DFT results

Task: estimate the r²SCAN result for the ZnS (11-20) surface (P6<sub>3</sub>mc) (outermost layer ZnS, subsurface ZnS, from the bulk band edges).
Answer: electron affinity 3.62 eV
In the lab, ZnS (phase not stated) shows an electron affinity of 4 eV.

Q: What does r²SCAN give for the HfRuIrGa (110) surface (F-43m) (outermost layer HfRuIrGa, subsurface HfRuIrGa)?
A: The shift of the outer Hf atoms toward the vacuum, relative to the slab midplane is 0.04 angstrom, the shift of the outer Ru atoms toward the vacuum, relative to the slab midplane is -0.10 angstrom, the shift of the outer Ir atoms toward the vacuum, relative to the slab midplane is -0.12 angstrom and the shift of the outer Ga atoms toward the vacuum, relative to the slab midplane is 0.14 angstrom.

Task: estimate the HSE result for the GaVO<sub>4</sub> (20-1) surface (C2/m) (outermost layer O, subsurface V and O, from the bulk band edges).
Answer: electron affinity 3.84 eV

Task: estimate the r²SCAN result for the Ba<sub>3</sub>MgPtO<sub>6</sub> (10-11) surface (R-3c) (outermost layer O, subsurface BaMg, from the bulk band edges).
Answer: E<sub>vac</sub> − E<sub>VBM</sub> 3.72 eV

Q: What does HSE give for the ordered GaAs<sub>0.75</sub>P<sub>0.25</sub> (100) surface (P-43m) (outermost layer a half-occupied layer of Ga, subsurface AsP, from the bulk band edges)?
A: The electron affinity is 3.36 eV.

Q: What does r2SCAN on a learned potential's paths give for aluminum diffusion via vacancies in Al<sub>2</sub>Ge<sub>2</sub>O<sub>7</sub> (C2/c) (ion charge: 3, path: the easiest)?
A: The migration barrier is 1.77 eV.

Q: What does r²SCAN give for the MgCu2-type BaPd<sub>2</sub> (111) surface (outermost layer a half-occupied layer of Pd, subsurface Ba)?
A: The mean of the two principal surface stresses (tension positive) is 2.0 N/m.

Task: estimate the r2SCAN+rVV10 with HSE06 band edges result for F<sub>Te</sub> in zincblende MgTe (under the most favorable growth conditions for the defect).
Answer: formation energy in the +1 charge state with the Fermi level at the valence band maximum -0.04 eV, formation energy in the 0 charge state with the Fermi level at the valence band maximum 2.29 eV, formation energy in the -1 charge state with the Fermi level at the valence band maximum 4.68 eV and formation energy in the -2 charge state with the Fermi level at the valence band maximum 8.33 eV

Q: What does r2SCAN+rVV10 give for the ordered MgTe<sub>0.75</sub>S<sub>0.25</sub> (100) surface (Pmn2<sub>1</sub>) (outermost layer Mg<sub>2</sub>TeS, subsurface Mg and, on the other side, outermost layer Mg, subsurface 2 Te)?
A: The average surface energy of the two slab faces is 0.49 J/m² and the mean surface stress (f<sub>xx</sub> + f<sub>yy</sub>)/2 (tension positive) is 0.2 N/m.

Q: What does r2SCAN with HSE06 band edges give for F<sub>O</sub> in LiC<sub>2</sub>O<sub>2</sub> (C2/m) (4i position, fractional coordinates 0.19, 0, 0.13)?
A: The transition level ε(0/+) measured from the VBM is 1.95 eV, the transition level ε(0/+) measured down from the CBM is 1.75 eV, the transition level ε(-/0) measured from the VBM is 2.32 eV and the transition level ε(-/0) measured down from the CBM is 1.38 eV.

Q: What does r²SCAN give for the (010) surface of K3Pt2O4 (Cmcm) (ending in K over 2 K)?
A: The mean of the two principal surface stresses (tension positive) is 0.3 N/m.

Q: What does r²SCAN give for the ScTa<sub>4</sub>B<sub>6</sub> (001) surface (Cmmm) (outermost layer a half-occupied layer of Ta<sub>2</sub>B<sub>4</sub>, subsurface ScTa<sub>2</sub>B<sub>2</sub>)?
A: The work function is 4.33 eV.

Task: estimate the HSE result for the C<sub>10</sub>H<sub>12</sub>MnN<sub>2</sub>O<sub>6</sub> (110) surface (C2/c) (outermost layer H (out of NH<sub>2</sub>), subsurface H (out of CH), H (out of OH), C (out of C<sub>2</sub>H), C, H, H, CH (out of C<sub>2</sub>H), O (out of OH), C (out of CH), NH (out of NH<sub>2</sub>) and CO, from the bulk band edges).
Answer: electron affinity 0.36 eV

Task: estimate the r2SCAN+U result for the (010) surface of alpha-MnMoO4 (C2/m) (ending in 2 O (out of 6 O) over Mn, half a plane of Mo, 4 O (out of 6 O) and Mn2Mo2O4).
Answer: mean of the two principal surface stresses (tension positive) 0.6 N/m

Task: estimate the r²SCAN result for Si migration by the vacancy mechanism in CaF2 (Fm-3m) (fluorite-type, on Ca's site, paired with a vacancy of Ca, charge 0).
Answer: barrier to long-range migration in three dimensions 1.60 eV

Q: What does r2SCAN+U give for a neutral Zn vacancy in ZnFeSn2O6 (P1) (Zn-rich)?
A: The defect formation enthalpy ΔH<sub>f</sub> is 2.63 eV.